When a free-standing (001) film of 4 cation layers cut from tetragonal (P42/nmc) HfO2 (indexed on a 3.6 × 3.6 × 5.2 Å cell, bare) is calculated with r2SCAN+rVV10 (remark: not checked against measurements; it may have no barrier to the lower form; only metastable), the surface stress f along the 5.04 Å cell axis (f > 0 for tension) is 2.21 N/m, the surface stress f_⊥ (perpendicular to the 5.04 Å cell edge, positive for tension) is 2.21 N/m and the absolute off-diagonal component of the surface stress tensor, with one axis along the 5.04 Å cell edge is 6.36 N/m.

We ran r2SCAN+rVV10 on an isolated slab with 6 metal-atom layers built from bulk ferroelectric Pca21 Hf0.5Zr0.5O2 in the (001) orientation (polar axis c, Hf and Zr in alternate planes, with 1 × (O replaced by N on the positive face and O replaced by F on the negative face) per 26 Å² cell) (remark: not checked against measurements) and found that its surface stress f along the 5.04 Å cell axis (f > 0 for tension) is -0.35 N/m, its surface stress f_⊥ (perpendicular to the 5.04 Å cell edge, positive for tension) is -1.35 N/m and its absolute off-diagonal component of the surface stress tensor, with one axis along the 5.04 Å cell edge is 0.32 N/m.